| crystal | symmetry | method | result | experiment |
|---|---|---|---|---|
| NiSnF6 | R-3 | r²SCAN+U | crystal density 4.68 g/cm3; energy relative to competing phases -72 meV atom⁻¹ | - |
| sillenite-type Bi12TiO20 | - | DFT (r2SCAN) | crystal density 8.96 g/cm3; energy relative to competing phases -8 meV atom⁻¹; atomisation energy per atom 4.18 eV/atom | density = 9.1 g/cm³ (sillenite, single crystal, pycnometry) |